Simulation summary

crystal  space group  system  measured  method  computed min. direct gap [eV]
wurtzite AlN  P63mc  on the lattice of GaN  unstrained AlN (P63mc): band gap 6.02 eV  PBE0  5.237
AsTaBr8  P2/m  on the lattice of SbTaBr8  -  HSE06@PBE  1.456